According to ωB97X-D3(BJ), the reactant complex of the gas-phase oxygen transfer Cu(hfac) + N2O → CuO(hfac) + N2 (singlet; hfac: hexafluoroacetylacetonate) has a d(N–O) for the bond broken by the reaction of 1.17 Å, a Mayer bond index of the N-O bond that the reaction cleaves of 1.87, a Cu-O bond distance (bond that forms during the reaction) of 4.19 Å and a Mayer bond order for the copper–oxygen bond established in the course of the reaction of 0.02.